DFT results

CH3C(C)C(CH)CH3* dissociation to CH3C(C)C(C)CH3* + H* at the (10-11) surface of ruthenium
functional: r2SCAN+rVV10//rev-vdW-DF2
remark: not checked against measurements
reaction energy for separately adsorbed reactants and products: -0.61 eV

Mo(C2H4)Cl4* → MoCl4* + C2H4* on Mo(110)
functional: optB88-vdW//rev-vdW-DF2
remark: this method puts whole depositions too far uphill
reaction energy for separately adsorbed reactants and products: -0.95 eV

reaction Rh(EtCp)(chd)* + O* → Rh(chd)* + cyclo[C(CH2CH3)(O)CHCHCHCH]* on Rh(111), chd: 1,3-cyclohexadiene
functional: r2SCAN+rVV10//rev-vdW-DF2
remark: this method puts whole depositions too far uphill; the slab's lower magnetic state isn't used
reaction energy for separately adsorbed reactants and products: -1.04 eV

OH/NH-covered β-Si3N4(0001), with 6.0 OH nm⁻² and 6.0 NH nm⁻², reaction O-[C3H9Si]* + MoCl5 → O-MoCl4* + [C3H9Si]Cl at a full inhibitor layer of (dimethylamino)trimethylsilane (bound by SiMe3(NMe2) + H* → SiC3H9* + C2H7N; 2.0 per nm²), less one molecule per cell,, cell footprint 1.50 nm²
functional: rev-vdW-DF2//r2SCAN+rVV10
remark: not checked against measurements; the slab has a lower form
E(adsorbed products) − E(separated reactants): -0.26 eV
reaction energy between isolated reactants and isolated products: 0.15 eV